At the r²SCAN+rVV10 level, wurtzite GaN with Ca on 8.33% of the cation sites and Ti on 8.33% of the cation sites ((0001) film at -2% biaxial strain, one quasi-random Ga40Ca4Ti4N48 cell, single domain) (remark: this method missed its lab check) shows a d33,eff of a clamped film along the film normal of 2.46 pm/V.